Calculated properties

rock-salt MgSe (Fm-3m)
functional: HSE
computed band gap: 2.67 eV
experimental value: MgSe (zincblende, F-43m): band gap = 4.0 eV

Ti5Rh3 (#229), Cu_{Rh} defect, 1 out of 12
functional: GGA-PBEsol
substitution energy: 1.57 eV

Hf6CuZn5 (C2/m), neutral Hf-on-Zn antisite (site 3 of 3), 24-atom cell
functional: r2SCAN+SOC
density of states within about 0.4 eV of the Fermi level: 0.852 states/eV per atom

β-germanium nitride (#176), Ni_{Ge} defect, 4.17% Ni doping
functional: MS-B86bl
net spin moment of the cell: 4 μB
largest spin moment on one atom: 1.834 μB

CaHgO2 (#166), (11-20)-oriented surface, slab thickness = 3.6 Å
functional: HSE
computed band gap: 4.53 eV

Ge4SeTe2S (#8)
functional: GGA-PBEsol
median energy of the optical transitions: 1.463 eV
energy of mixing from Ge4SeTe3 and Ge4SeS3 in the Pm structure: 19.85 meV/atom

Ti2InAl (P4/mmm)
functional: r²SCAN
density of states within about 0.4 eV of the Fermi level: 0.752 states/eV per atom
shear modulus (Hill average): 66.78 GPa
Young's modulus (Hill average): 167.4 GPa
elastic constant C11: 207.3 GPa
elastic constant C12: 65.71 GPa
elastic constant C13: 72.61 GPa

ZrV3Mo2N6 (#156), C_{i}^× defect, cell size N_atoms = 48
functional: HSE
density of states within about 0.4 eV of the Fermi level: 0.347 states/eV per atom

Al3N2As (P63mc), Mg substituting for Al (next to 4 N), 1 in 24
functional: r²SCAN
substitution energy: -0.99 eV

MgHfAs2 (#166), (10-10)-oriented surface, slab thickness = 4.4 Å
functional: TM
density of states within about 0.2 eV of the Fermi level: 0.364 states/eV per atom

tungsten sulfoselenide (#187), Cl_{S} defect, 1 out of 8
functional: r2SCAN+rVV10
lattice constant a: 3.247 Å
lattice constant c: 12.83 Å
mean distance from the doped site to its 3 nearest neighbours: 2.550 Å
change in volume per atom: 0.647 %

Zr4CoGa (#124), (110)-oriented surface, slab thickness = 9.2 Å
functional: PET-OMat-S (machine-learned potential)
surface energy: 1.52 J/m2

CrAl3 (#194), (0001)-oriented surface, slab thickness = 9.1 Å
functional: GGA-PBEsol
density of states within about 0.2 eV of the Fermi level: 0.540 states/eV per atom
spin polarisation near the Fermi level: 17.78 %
largest spin moment on one atom: 2.161 μB
magnetocrystalline anisotropy (positive for an easy axis): 0.022 meV/atom
magnetocrystalline anisotropy per area of the film (positive for an easy axis): 0.226 mJ/m²
orbital moment of the most magnetic element: -0.006 μB

Ga2Al4P5Se (Cm), far pair
functional: LDA
remark: doubtful: it includes the strain energy of another functional's geometry
interaction energy of the pair (negative for attraction): 0.133 eV

V3Rh7 (#12), (110)-oriented surface, slab thickness = 14.5 Å
functional: HSEsol
remark: doubtful: it includes the strain energy of another functional's geometry
surface energy: 3.01 J/m2

CdZnSSe (#6), (010)-oriented surface, slab thickness = 6.0 Å
functional: r²SCAN
mean distance to the nearest neighbour: 2.373 Å
distance between the film's outermost nuclei: 4.317 Å
shortest distance between two atoms: 2.246 Å

YZnIn6 (P4/mmm), neutral Zn-on-Y antisite, 32-atom cell
functional: r²SCAN
mean outward shift of the defect site's first shell of neighbours: -0.080 Å
largest shift of a host atom: 0.145 Å

Rh3Cu (R-3m), (10-10) surface, 7.7 Å film
functional: HSE
density of states within about 0.2 eV of the Fermi level: 0.721 states/eV per atom

CaNi4Sn2 (I4/mcm), (101) surface, 5.4 Å film
functional: r²SCAN
density of states within about 0.2 eV of the Fermi level: 0.758 states/eV per atom

marcasite-type platinum dibismuthide, (001)-oriented surface, slab thickness = 10.4 Å
functional: HSE
work function: 4.47 eV

Mn2GeBr6 (#12), nanosheet, 1-layer slab
functional: vdW-DF-C09
mean electron effective mass: 1.49 m_e

Pb7S3Se3Te (#1), V_{Se}^× defect (site 2 of 3), 28-atom supercell, elemental reference states
functional: LDA
remark: doubtful: it includes the strain energy of another functional's geometry
formation energy: 2.40 eV

CeRuSn (#12), (010)-oriented surface, slab thickness = 9.5 Å
functional: GGA-PBEsol
surface energy: 1.30 J/m2

MgPbSSe (#187), (11-20)-oriented surface, slab thickness = 8.0 Å
functional: HSE
ionization energy: 5.61 eV